Calculated properties

crystal; space group; theory; remark; bulk modulus [GPa]; experiment
HfSSe; P3m1; optB88-vdW; -; 40; -
ScAu2FeO4; P-3m1; MACE-MPA-0 (machine-learned potential); not the ground state; 130; -
Tl2Ga2Se3Te; P3m1; PBE+D3(BJ); -; 29; -
Ba2 Ca1 O9 Sn3; Cmmm, No. 65; rigid-ion Morse (force field); -; 155; -
Lu1 Te2 Tl1; R-3m, No. 166; GGA-PBE; -; 32; -
N2 Sn1 Zn1; Ima2, No. 46; PET-OMat-S+D3(BJ) (machine-learned potential); -; 137; -
Ca1 O4 Zn3; Pm, No. 6; MACE-MPA-0 (machine-learned potential); -; 106; -
Br3 Cl3 Cs1 K1 Pt1; R3m, No. 160; GGA-PBE; -; 8; -
Al; Fm-3m; GGA-PBEsol; -; 83; bulk modulus 76 GPa (fcc)
L12 Ni3Ga; -; CHGNet 0.3.0 (machine-learned potential); -; 176; -
Cu; Fm-3m; r²SCAN; -; 163; bulk modulus 140 GPa (293 K, soft)
Cd3 Mg3 S4 Se2; Cm, No. 8; SevenNet-l3i5+D3(BJ) (machine-learned potential); -; 74; -